Computed values

According to r2SCAN meta-GGA, Nb3LiK4O10 (Cm, no. 8) has a mass density of 3.80 g/cc and an atomisation energy per atom of 5.47 eV/atom.
According to r2SCAN meta-GGA, InScF6 (R-3, no. 148) (remark: without LO-TO splitting) has a highest phonon wavenumber at q = 0 (without LO–TO splitting) of 619 1/cm.
According to DFT (PBEsol), Th3RuAl5 (P-62m) has a mass density of 8.01 g/cc and a total DOS at the Fermi energy of 0.66 per eV per atom.
According to DFT (PBEsol), CuCaO3 (Pm-3m, no. 221) has a volume of 10.5 Å3/atom.